{"formula": "hafnium tantalum nitride (HfTaN2)", "sg": "P-6m2, no. 187", "case": "(11-20)-oriented surface, slab thickness = 4.6 Å", "xc": "PET-OMat-S (machine-learned potential)", "surface energy σ [J m⁻²]": 2.11}